Li2Mn2As2H (space group I4/mmm); r2SCAN meta-GGA; formation energy -0.55 eV per atom
Ti3WIr2 (space group P4/mmm); r2SCAN meta-GGA; plasma energy ħω_p 3.84 eV; rms electron group velocity at E_F 3.86 ×10⁵ m/s; ρλ 13.6 ×10⁻¹⁶ Ω m²; lowest Drude plasma frequency 2.81 eV; largest principal plasma frequency 4.26 eV; ρλ along the most favorable axis 10.7 ×10⁻¹⁶ Ω m²